DFT results

## BaSr2FeO5 (Immm), (010) surface, 5.8 Å film
r2SCAN meta-GGA results
remark: doubtful
net magnetization: 0.44 μ_B/atom